Computed values

HSE06 on r2SCAN geometries gives the deformation-type intrinsic stacking fault (I2) on (0001) in cadmium sulfide (P6_3mc, No. 186) a potential energy offset for electrons across the fault, cation-face side minus anion-face side of -0.082 eV.
PBEsol on r2SCAN geometries gives the (4,2) single Shockley-type stacking fault on (0001) in silicon carbide (P6_3mc, No. 186) (6H stacking, Zhdanov indices ordered towards the Si-face side) a potential energy offset for electrons across the fault, cation-face side minus anion-face side of 0.000 eV.